Simulation summary

Crystal & Symmetry & Case & Method & Remark & Core-level O 1s binding-energy shift (relative to the same site in the perfect crystal) [eV] & Core-level O 1s binding-energy shift (relative to the mean over O's sites in the perfect crystal) [eV] & Initial-state part of the O 1s shift (relative to the same site in the perfect crystal) [eV] & Final-state (screening) part of the O 1s shift (relative to the same site in the perfect crystal) [eV] \\
\hline
InGaZnO4 & P2/m & Sn on In's site next to a vacancy of In, Ga and Zn ordered in rows, charge -2, on the In site with 6 O at 2.15 to 2.21 Å and the In site with 6 O at 2.17 to 2.23 Å, atom: O with 1 Zn at 1.92 Å, 1 Sn at 1.99 Å and 1 In at 2.11 Å, 2.0 Å from the defect & r2SCAN ΔSCF & such values missed their lab check & -0.93 & -1.16 & -1.11 & 0.18 \\